Simulation summary

At the rev-vdW-DF2//r2SCAN+rVV10 level, hydroxylated β-Ga2O3(010) (5.8 terminal + 5.8 bridging OH per nm²) with adsorbed SF6 (coverage 0.73 per nm², intact) (remark: not checked against measurements) shows an adsorbate binding energy E_b (more negative = stronger binding) of -0.23 eV.

At the r2SCAN+rVV10 level, SiH2Cl2 adsorbed on bare amorphous Al2O3 (coverage 0.90 per nm², intact) (remark: not checked against measurements; one small patch, and a learned potential made the glass; at best metastable, as a reacted form is lower in r2SCAN+rVV10) shows an adsorbate binding energy E_b (more negative = stronger binding) of -0.65 eV.